Calculated properties

Compound; System; Theory; Remark; Spin-up minus spin-down s-electron count in the atomic PAW sphere [electrons]; p contribution to the atom's net spin in its projector augmented-wave (PAW) sphere [electrons]; on-site d spin population (PAW sphere) [electrons]
amorphous InGaZnO4 of low density (5.53 g/cm³); "In atom (neighbours O at 2.10, 2.10, 2.19, 2.21, 2.22 and 2.35 Å; nearest metal In at 3.23 Å; 4.65 Å from the defect) at an O vacancy holding one H (charge 0; as H on metal; the missing O was bonded to 2 In and 1 Zn; nearest metals In at 1.9 Å, In at 2.3 Å, Zn at 2.4 Å, In at 3.2 Å and Zn at 3.3 Å)"; DFT (r2SCAN); "a learned potential made the glass; this form is never the stable one in HSE06"; 0.003; 0.000; 0.001